scalar-relativistic Hartree-Fock predicts that the isolated neutral Si–Ru diatomic system (lowest electronic state found, relative to the separate atoms) (remark: not checked against measurements) has an interatomic potential at 1.1 Å of 64.36 eV, an interatomic potential at 1.2 Å of 40.55 eV, an interatomic potential at 1.3 Å of 25.62 eV, an interatomic potential at 1.4 Å of 15.71 eV, an interatomic potential at 1.5 Å of 9.456 eV and an interatomic potential at 1.6 Å of 5.536 eV. scalar-relativistic PBE0 gives an isolated pair of neutral He and Zr atoms (lowest electronic state found, relative to the separate atoms) (remark: not checked against measurements) an interatomic potential at 0.7 Å of 75.26 eV, an interatomic potential at 0.8 Å of 47.96 eV, an interatomic potential at 0.9 Å of 31.37 eV, an interatomic potential at 1 Å of 20.68 eV, an interatomic potential at 1.1 Å of 13.57 eV and an interatomic potential at 1.2 Å of 8.807 eV. scalar-relativistic r2SCAN gives an isolated neutral B–B atom pair (lowest electronic state found, relative to the separate atoms) (remark: not checked against measurements) an interatomic potential at 0.05 Å of 5357.4 eV, an interatomic potential at 0.07 Å of 3454.7 eV, an interatomic potential at 0.1 Å of 2106.7 eV, an interatomic potential at 0.125 Å of 1515.1 eV, an interatomic potential at 0.15 Å of 1137.7 eV and an interatomic potential at 0.2 Å of 690.3 eV. scalar-relativistic ωB97M-V predicts that the isolated neutral N–Ba diatomic system (lowest electronic state found, relative to the separate atoms) (remark: not checked against measurements) has an interatomic potential at 1.8 Å of -2.093 eV. scalar-relativistic LDA predicts that the isolated neutral B–Sr diatomic system (lowest electronic state found, relative to the separate atoms) (remark: not checked against measurements) has an interatomic potential at 1.5 Å of 4.953 eV, an interatomic potential at 1.6 Å of 3.206 eV, an interatomic potential at 1.8 Å of 1.031 eV, an interatomic potential at 2 Å of -0.572 eV and an interatomic potential at 2.2 Å of -1.315 eV. scalar-relativistic Hartree-Fock gives the isolated neutral Nb–Tl diatomic system (lowest electronic state found, relative to the separate atoms) (remark: not checked against measurements) an interatomic potential at 0.8 Å of 740.0 eV, an interatomic potential at 0.9 Å of 452.7 eV and an interatomic potential at 1 Å of 285.7 eV. scalar-relativistic CCSD(T) gives the isolated neutral C–Pd diatomic system (lowest electronic state found, relative to the separate atoms) (remark: not checked against measurements) an interatomic potential at 0.45 Å of 770.3 eV, an interatomic potential at 0.5 Å of 574.9 eV, an interatomic potential at 0.6 Å of 326.2 eV, an interatomic potential at 0.7 Å of 179.6 eV, an interatomic potential at 0.8 Å of 98.43 eV and an interatomic potential at 0.9 Å of 53.92 eV. scalar-relativistic ωB97M-V gives the isolated neutral Be–Se diatomic system (lowest electronic state found, relative to the separate atoms) (remark: not checked against measurements) an interatomic potential at 0.8 Å of 68.30 eV, an interatomic potential at 0.9 Å of 44.79 eV, an interatomic potential at 1 Å of 29.41 eV, an interatomic potential at 1.1 Å of 18.60 eV, an interatomic potential at 1.2 Å of 10.90 eV and an interatomic potential at 1.3 Å of 5.557 eV. scalar-relativistic PBE0 predicts that the isolated neutral P–Mo diatomic system (lowest electronic state found, relative to the separate atoms) (remark: not checked against measurements) has an interatomic potential at 1.1 Å of 68.05 eV, an interatomic potential at 1.2 Å of 42.81 eV, an interatomic potential at 1.3 Å of 26.62 eV, an interatomic potential at 1.4 Å of 15.67 eV, an interatomic potential at 1.5 Å of 8.427 eV and an interatomic potential at 1.6 Å of 3.677 eV. scalar-relativistic ωB97M-V gives the isolated neutral K–Hg diatomic system (lowest electronic state found, relative to the separate atoms) (remark: not checked against measurements) an interatomic potential at 0.7 Å of 701.1 eV, an interatomic potential at 0.8 Å of 421.2 eV, an interatomic potential at 0.9 Å of 262.3 eV, an interatomic potential at 1 Å of 169.4 eV, an interatomic potential at 1.1 Å of 112.5 eV and an interatomic potential at 1.2 Å of 76.14 eV. scalar-relativistic LDA gives the isolated neutral Be–N diatomic system (lowest electronic state found, relative to the separate atoms) (remark: not checked against measurements) an interatomic potential at 0.25 Å of 467.3 eV, an interatomic potential at 0.3 Å of 309.0 eV, an interatomic potential at 0.35 Å of 212.4 eV, an interatomic potential at 0.4 Å of 151.3 eV, an interatomic potential at 0.45 Å of 111.5 eV and an interatomic potential at 0.5 Å of 84.74 eV. scalar-relativistic MP2 predicts that the isolated neutral Cl–Ba diatomic system (lowest electronic state found, relative to the separate atoms) (remark: not checked against measurements) has an interatomic potential at 0.9 Å of 258.4 eV, an interatomic potential at 1 Å of 178.5 eV, an interatomic potential at 1.1 Å of 123.8 eV, an interatomic potential at 1.2 Å of 84.55 eV, an interatomic potential at 1.3 Å of 57.57 eV and an interatomic potential at 1.4 Å of 39.16 eV. scalar-relativistic PBE0 predicts that the isolated neutral Al–Si diatomic system (lowest electronic state found, relative to the separate atoms) (remark: not checked against measurements) has an interatomic potential at 0.4 Å of 882.5 eV, an interatomic potential at 0.45 Å of 682.1 eV, an interatomic potential at 0.5 Å of 528.7 eV, an interatomic potential at 0.6 Å of 298.9 eV, an interatomic potential at 0.7 Å of 176.4 eV and an interatomic potential at 0.8 Å of 110.0 eV. scalar-relativistic r2SCAN gives an isolated pair of neutral Cr and Tc atoms (lowest electronic state found, relative to the separate atoms) (remark: not checked against measurements) an interatomic potential at 0.6 Å of 956.7 eV, an interatomic potential at 0.7 Å of 525.9 eV and an interatomic potential at 0.8 Å of 290.4 eV. scalar-relativistic MP2 gives an isolated pair of neutral Na and Ru atoms (lowest electronic state found, relative to the separate atoms) (remark: not checked against measurements) an interatomic potential at 0.25 Å of 5555.4 eV, an interatomic potential at 0.3 Å of 3617.3 eV, an interatomic potential at 0.35 Å of 2484.5 eV, an interatomic potential at 0.4 Å of 1782.0 eV, an interatomic potential at 0.45 Å of 1305.7 eV and an interatomic potential at 0.5 Å of 954.6 eV. scalar-relativistic r2SCAN predicts that an isolated pair of neutral F and Hg atoms (lowest electronic state found, relative to the separate atoms) (remark: not checked against measurements) has an interatomic potential at 0.25 Å of 6956.8 eV, an interatomic potential at 0.3 Å of 4473.8 eV, an interatomic potential at 0.35 Å of 3006.3 eV, an interatomic potential at 0.4 Å of 2102.4 eV, an interatomic potential at 0.45 Å of 1511.0 eV and an interatomic potential at 0.5 Å of 1103.8 eV. scalar-relativistic ωB97M-V predicts that the isolated neutral Mn–Zr diatomic system (lowest electronic state found, relative to the separate atoms) (remark: not checked against measurements) has an interatomic potential at 0.6 Å of 924.1 eV, an interatomic potential at 0.7 Å of 528.2 eV, an interatomic potential at 0.8 Å of 294.2 eV, an interatomic potential at 0.9 Å of 167.5 eV, an interatomic potential at 1 Å of 97.45 eV and an interatomic potential at 1.1 Å of 57.09 eV. scalar-relativistic MP2 gives the isolated neutral Ca–Bi diatomic system (lowest electronic state found, relative to the separate atoms) (remark: not checked against measurements; lacks spin-orbit coupling, which matters here) an interatomic potential at 1.8 Å of 10.93 eV, an interatomic potential at 2 Å of 5.229 eV and an interatomic potential at 2.2 Å of 2.365 eV. scalar-relativistic MP2 gives an isolated pair of neutral Cl and Re atoms (lowest electronic state found, relative to the separate atoms) (remark: not checked against measurements; lacks spin-orbit coupling, which matters here) an interatomic potential at 1.6 Å of 5.361 eV and an interatomic potential at 1.8 Å of -0.611 eV. scalar-relativistic LDA predicts that the isolated neutral B–Pd diatomic system (lowest electronic state found, relative to the separate atoms) (remark: not checked against measurements) has an interatomic potential at 0.9 Å of 49.52 eV, an interatomic potential at 1 Å of 26.40 eV, an interatomic potential at 1.1 Å of 13.02 eV, an interatomic potential at 1.2 Å of 5.120 eV, an interatomic potential at 1.3 Å of 0.392 eV and an interatomic potential at 1.4 Å of -2.413 eV. scalar-relativistic r2SCAN gives the isolated neutral K–Ge diatomic system (lowest electronic state found, relative to the separate atoms) (remark: not checked against measurements) an interatomic potential at 1.1 Å of 69.99 eV, an interatomic potential at 1.2 Å of 46.82 eV, an interatomic potential at 1.3 Å of 31.45 eV, an interatomic potential at 1.4 Å of 21.30 eV, an interatomic potential at 1.5 Å of 14.57 eV and an interatomic potential at 1.6 Å of 10.05 eV. scalar-relativistic PBE0 gives the isolated neutral C–Mn diatomic system (lowest electronic state found, relative to the separate atoms) (remark: not checked against measurements) an interatomic potential at 1.4 Å of -2.163 eV. scalar-relativistic CCSD(T) gives the isolated neutral H–Ru diatomic system (lowest electronic state found, relative to the separate atoms) (remark: not checked against measurements) an interatomic potential at 0.25 Å of 581.3 eV, an interatomic potential at 0.3 Å of 401.2 eV, an interatomic potential at 0.35 Å of 284.9 eV, an interatomic potential at 0.4 Å of 204.7 eV, an interatomic potential at 0.45 Å of 148.2 eV and an interatomic potential at 0.5 Å of 108.0 eV. scalar-relativistic CCSD(T) gives the isolated neutral As–Br diatomic system (lowest electronic state found, relative to the separate atoms) (remark: not checked against measurements) an interatomic potential at 1.2 Å of 58.13 eV, an interatomic potential at 1.3 Å of 37.65 eV, an interatomic potential at 1.4 Å of 23.74 eV, an interatomic potential at 1.5 Å of 14.34 eV, an interatomic potential at 1.6 Å of 8.048 eV and an interatomic potential at 1.8 Å of 1.177 eV. scalar-relativistic r2SCAN predicts that the isolated neutral H–Nb diatomic system (lowest electronic state found, relative to the separate atoms) (remark: not checked against measurements) has an interatomic potential at 0.25 Å of 542.3 eV, an interatomic potential at 0.3 Å of 375.7 eV, an interatomic potential at 0.35 Å of 271.6 eV, an interatomic potential at 0.4 Å of 200.5 eV, an interatomic potential at 0.45 Å of 149.1 eV and an interatomic potential at 0.5 Å of 111.6 eV. scalar-relativistic PBE0 predicts that the isolated neutral He–Y diatomic system (lowest electronic state found, relative to the separate atoms) (remark: not checked against measurements) has an interatomic potential at 0.7 Å of 77.31 eV, an interatomic potential at 0.8 Å of 50.35 eV, an interatomic potential at 0.9 Å of 33.81 eV, an interatomic potential at 1 Å of 23.03 eV, an interatomic potential at 1.1 Å of 15.69 eV and an interatomic potential at 1.2 Å of 10.63 eV. scalar-relativistic CCSD(T) predicts that the isolated neutral Cl–Cr diatomic system (lowest electronic state found, relative to the separate atoms) (remark: not checked against measurements) has an interatomic potential at 0.5 Å of 843.2 eV, an interatomic potential at 0.6 Å of 496.8 eV, an interatomic potential at 0.7 Å of 299.3 eV, an interatomic potential at 0.8 Å of 176.5 eV, an interatomic potential at 0.9 Å of 106.7 eV and an interatomic potential at 1 Å of 68.03 eV. scalar-relativistic MP2 predicts that the isolated neutral Y–I diatomic system (lowest electronic state found, relative to the separate atoms) (remark: not checked against measurements) has an interatomic potential at 1.8 Å of 11.74 eV, an interatomic potential at 2 Å of 3.012 eV, an interatomic potential at 2.2 Å of -1.332 eV and an interatomic potential at 2.4 Å of -3.349 eV. scalar-relativistic LDA predicts that an isolated neutral Ir–Ir atom pair (lowest electronic state found, relative to the separate atoms) (remark: not checked against measurements; lacks spin-orbit coupling, which matters here) has an interatomic potential at 1.8 Å of -2.317 eV, an interatomic potential at 2 Å of -5.601 eV and an interatomic potential at 2.2 Å of -6.262 eV. scalar-relativistic PBE0 predicts that the isolated neutral Ca–Se diatomic system (lowest electronic state found, relative to the separate atoms) (remark: not checked against measurements) has an interatomic potential at 2 Å of -1.266 eV and an interatomic potential at 2.2 Å of -2.857 eV. scalar-relativistic LDA gives the isolated neutral Cr–Zr diatomic system (lowest electronic state found, relative to the separate atoms) (remark: not checked against measurements) an interatomic potential at 2 Å of -3.865 eV. scalar-relativistic PBE0 predicts that the isolated neutral C–Cs diatomic system (lowest electronic state found, relative to the separate atoms) (remark: not checked against measurements) has an interatomic potential at 0.15 Å of 10716.8 eV, an interatomic potential at 0.2 Å of 6189.3 eV, an interatomic potential at 0.25 Å of 3831.4 eV, an interatomic potential at 0.3 Å of 2526.0 eV, an interatomic potential at 0.35 Å of 1761.6 eV and an interatomic potential at 0.4 Å of 1277.8 eV.